Q: What does SCAN+rVV10 give for a two-dimensional structure of SnHf2SSe5 [Cm] (1 layer)?
A: The calculated band gap is 0.57 eV.